With HSE06 hybrid DFT, we obtain for rocksalt PbTe (Fm-3m) a calculated Eg (direct) of 1.15 eV and a calculated band gap in the presence of spin-orbit coupling of 0.19 eV. In the lab, it shows a smallest direct gap of 0.32 eV (rocksalt, 300 K, direct) and a band gap of 0.32 eV (direct).